Computed values

formula; space group; system; method; remark; result
Zr–O bond cleavage in Zr(OH)3-OZr(OH)3 (a cluster model of ZrO2) by H3PO4 in aqueous solution; -; with 3 extra explicit water molecules and 1 M etchant, route where the new group first attaches to the metal; ωB97M-V/C-PCM//B3LYP-D4; "this method missed its lab check; the change with temperature is unreliable; the metal has fewer neighbors than in many solids, so may react far more easily than its film; the metal may hold too few waters; ωB97M-V's barriers on metals are below measured ones; forms with a further bridge, which can be much lower, were left out"; "log10 of the Eyring rate per bond in s⁻¹ (80 °C, 1 mol/L of etchant) -3.8; log10 of the Eyring rate per bond in s⁻¹ (160 °C, 1 mol/L of etchant) -1.3"
gaseous RhClBr; -; name: bromochlororhodium; binary-encounter-Bethe (BEB) theory on Hartree-Fock orbitals with an ωB97M-V threshold; "not checked against measurements; Hartree-Fock's electronic state may differ from DFT's"; "total electron-impact ionization cross section at 12 eV 0.566 Å²; total electron-impact ionization cross section at 15 eV 2.28 Å²; total electron-impact ionization cross section at 20 eV 5.08 Å²; total electron-impact ionization cross section at 30 eV 8.62 Å²; total electron-impact ionization cross section at 50 eV 11.3 Å²; total electron-impact ionization cross section at 70 eV 11.7 Å²"
In-doped rutile TiO2 with 2 In replacing Ti and 2 interstitial H per 8 formula units; -; lowest arrangement found, stress-free, space group Ima2; HSE06 on r²SCAN+rVV10 geometries; not checked against measurements; calculated band gap 3.84 eV
AA-stacked bilayer MoS2 (parallel, AbA AbA); -; anion sites in capitals, lowest plane first, at a biaxial strain of -4%; HSE06-D3(BJ) on r²SCAN+rVV10 geometries; "not checked against measurements; sensitive to the layer spacing, which this method didn't relax"; energy relative to AbA BcB stacking 105.24 meV per unit cell
gaseous LaCl3(NH3)⁻; -; doublet, anion of: amminetrichlorolanthanum; ωB97X-D3(BJ); -; "shortest La-Cl distance (center to ligand) 2.691 Å; longest La-Cl distance (center to ligand) 2.703 Å; La-N distance 2.719 Å; smallest Cl-La-Cl angle 108 degrees; largest Cl-La-Cl angle 118 degrees; smallest Cl-La-N angle 75 degrees"
Si-I; -; Pd_Si, overall spin moment 1 μB when the defect charge is +1, 0 μB when it is 0; r2SCAN; "the spin is unsure; such energies were too low in their lab check"; "vertical emission energy if radiative (electron capture at charge +1) 0.41 eV; vertical photoionization energy (electron release from charge 0) 0.68 eV; vertical emission energy if radiative (hole capture at charge 0) 0.09 eV; vertical photoionization energy (hole release from charge +1) 0.37 eV"
rutile GeO2; P42/mnm; Co on Ge's site, in its lowest form at each charge; DD-r²SCAN; not checked against measurements; "transition level above valence band (-1/-2) 3.73 eV; pressure coefficient of the transition level's height above the valence band (-1/-2) 42 meV/GPa; pressure coefficient of the transition level's depth below the conduction band (-1/-2) 10 meV/GPa"
surface-fluorinated monoclinic ZrO2(-111) (F coverage: 18.0 atoms/nm²); -; reaction Zr(C2H5)3* + F* → Zr vacancy + ZrF(C2H5)3(g) at a top Zr atom (originally bonded to already come out onto the surface, 6.4 Å from its site, and has 6 F), on a reconstructed surface, cell area 1.33 nm²; ωB97M-V//r²SCAN+rVV10; "not checked against measurements; includes a rearrangement of the surface; the surface has many rebuilt forms, and lower ones may exist; the surface is metastable, as it has a lower form"; desorption energy of the etch product 2.29 eV
CHF3 precursor or reactant on an unpassivated β-Si3N4(0001) surface; -; coverage 0.67 per nm², reacted: split into CHF (on N) and 2 × F (on Si), 2 C-F bonds opened; HSE06-D3//r²SCAN+rVV10; "not checked against measurements; the surface is metastable, as it has a lower form; other products may be lower"; reactive adsorption energy from the gas (negative if exothermic) -5.15 eV
α-quartz SiO2; -; Ir_Si, charge +2, spin 1/2, about C2 symmetry, nucleus: Si with 4 O at 1.58 to 1.74 Å, 3.23 Å from the atom with the most spin, mean of 2 alike; PBEsol on HSE06 geometries; -; net spin on the atom (in its Voronoi cell) 0.001 electrons
electron-impact cracking of MoOBr3 gas to MoOBr2⁺ + Br + 2e⁻; -; -; CCSD(T)//ωB97X-D3(BJ); "not checked against measurements; some of this molecule's thresholds have a large triples correction"; thermochemical threshold energy at 0 K 11.67 eV
bulk InP (F-43m) in which 3.12% of the indium sites are occupied by beryllium (impurity density 6.1×10²⁰ cm⁻³); -; neutral dopant repeated periodically, cell clamped at the dopant-free r2SCAN+rVV10 lattice, SO coupling ignored; TASK on r²SCAN geometries; not checked against measurements; "Fermi level below the valence band edge (undoped host with as many holes in rigid bands) 0.183 eV; density of states at the Fermi level (undoped host with as many holes in rigid bands) 5.1e+21 per eV per cm³"
gaseous MoF5Cl; -; name: chloropentafluoromolybdenum; ωB97X-D3(BJ); -; "Mo-F distance (center to ligand) 1.820 Å; Mo-Cl distance 2.239 Å; smallest Cl-Mo-F angle 91 degrees; largest Cl-Mo-F angle 180 degrees; smallest F-Mo-F angle 89 degrees; largest F-Mo-F angle 177 degrees"
Rh; Fm-3m; Al_Rh-O_i pair, separated by 4.18 Å, 1 host atom adjacent to both, 4 Rh around O, 108-site supercell; r2SCAN; -; "change in the relaxation volume on pairing -0.4 Å³; largest displacement of a host atom 0.31 Å; Bader charge of Al 2.09 e; shortest Al-Rh distance 2.51 Å; displacement of Al off the lattice site 0.07 Å; Bader charge of O -0.85 e"
bulk NiF2; P42/mnm; etch reaction NiF2(s) + 2 Hacac(g) → Ni(acac)2(g) + 2 HF(g); ωB97M-V//r²SCAN+rVV10; "only r2SCAN+rVV10 has a lab check's verdict; another spin state is close in energy"; overall reaction energy per atom removed 1.90 eV
the gas-phase dissociative electron attachment e⁻ + SnH3(tBu) → SnH3 + tBu⁻; -; -; B2GP-PLYP-D3(BJ)//ωB97X-D3(BJ); not checked against measurements; thermochemical threshold energy at 0 K 2.68 eV